Simulation summary

crystal; space group; case; method; remark; conduction-band effective mass [m_0]
Sr2SnZrS2O4; I4/m; -; AM05; -; 0.36
cubic PbZrO3; -; -; DFT (LDA); -; 0.26
lanthanum niobium oxide (La3NbO7); Cmcm; -; DFT-PBE; doubtful; 1.41
Ga3PAsSb; Imm2; +1.2% uniaxial strain parallel to [001]; GLLB-SC; -; 0.05
SrCaH4; Pmn21; -; PBE+D3(BJ); -; 0.86
Li4SrSe2I2; P4/mmm; -; DFT-PBEsol; -; 0.55
HfZr3O8; P1; -; TPSS; -; 1.47
B6N5P; R32; -; optB88-vdW; -; 0.73